First-principles data

Within HSE06 hybrid DFT, Ag₂CaPbBr₆ [R3, rhombohedral] (on the lattice of Na2CaPbBr6) is found to have a computed Eg of 3.94 eV.
Cs₂AuCl [Cmcm, orthorhombic] was studied in DFT-LDA, where its computed Eg equals 0.62 eV.
K₂HgSiSe₄ [I-42m, tetragonal] (+1.2% uniaxial strain along [001]) was studied in DFT (PBEsol), where its computed Eg equals 1.79 eV.
NbW₂C₂N [Amm2, orthorhombic] was studied in HSE06 hybrid DFT, where its computed Eg equals 0.00 eV.